Computed values

At the hybrid DFT (HSE06) level, Ga vacancy near the pseudomorphic In0.5Ga0.5As/InP(001) interface (5.2 Å into the In0.5Ga0.5As from interface 1, at a site bonded to 4 As) (remark: one site in one model; a metastable level; the defect moves or rebonds away from this site; this method missed its lab check) shows a vertical level above valence band of In0.5Ga0.5As (charge +3 to +2) of 0.71 eV, a relaxation energy after the vertical transition (charge +3 to +2) of 0.55 eV and a mass-weighted displacement ΔQ between the charge states (+3/+2) of 12.4 amu^½ Å.